Computed values

InAgBaP₂ (C2/m) by HSE06 => V/N 26.6 Å3/atom
Zn₄Th (I4/mmm), (100) surface plane, film thickness 6.3 Å by r2SCAN+SOC => mean density of states in a window of roughly ±0.2 eV centred on EF 0.869 states/eV per atom
AuPd₈ (I4/mmm), (100) surface plane, film thickness 12.4 Å by PBEsol => workfunction 4.93 eV
CrNaRb₂Cl₆ (Fm-3m), Cr-site vanadium, 1 of 4 replaced by PBEsol => lattice parameter a 10.06 Å, ⟨d⟩ from the doped site to its 6 NNs 2.356 Å, lattice volume change on a per-atom basis 0.313 %
AgCsTeS₃ (P2₁/c), (001) surface plane, film thickness 4.1 Å by r2SCAN => E_vac − E_VBM 4.46 eV
TiTa6Nb2 (P-3m1), (11-20) surface, 9.2 Å film by HSE06 => workfunction 4.90 eV
La5Sn2O12 (C2/m), Tl substituting for Sn, 1 in 4 by r2SCAN+SOC (remark: doubtful: it includes the strain energy of another functional's geometry) => substitution energy E_sub 5.32 eV
BiInNi₂ (P-6m2), Bi-site Sn (site 1 of 2), 1 of 9 replaced by HSE06 => mean density of states in a window of roughly ±0.4 eV centred on EF 0.400 states/eV per atom
Re₃TaS₄Te₄ (R3m), S-site As (next to 3 Re), 1 of 16 replaced by r2SCAN+SOC => mean density of states in a window of roughly ±0.4 eV centred on EF 0.415 states/eV per atom
rhombohedral TiBaO₃ by HSE06 => calculated max. energy gap near EF 3.744 eV, calculated gap between the highest occupied and lowest unoccupied levels 3.744 eV; vs lab value: TiBaO3 (P4mm): band gap 3.25 eV
GaPtBa (P2₁3), (001) surface plane, film thickness 10.2 Å by r2SCAN => γ_surf 0.79 J/m²
TaNa₃S₄ (I-42m), Na-site Mg (site 1 of 2), 1 of 15 replaced by LDA (remark: doubtful) => net spin magnetisation per cell 0.492 Bohr magnetons, highest spin moment of any atom 0.079 Bohr magnetons
CaH₂O₂ (P-3m1), neutral Ca interstitial, 45-atom simulation cell, with respect to the elemental phases by PET-OMat-S+D3(BJ) (machine-learned potential) => energy of formation -0.02 eV
antiperovskite AlSm₃C, neutral Al vacancy, simulation box of 40 atoms by HSE06 (remark: doubtful) => net spin magnetisation per cell 123.4 Bohr magnetons
Au8Ga2Sb (C2/m) by BEEF-vdW => mean density of states in a window of roughly ±0.4 eV centred on EF 0.297 states/eV per atom
AgCl (P4₂/mnm) by HSE06 => calculated band gap 2.53 eV; vs lab value: AgCl (phase not stated): band gap 3.2 eV (50 K)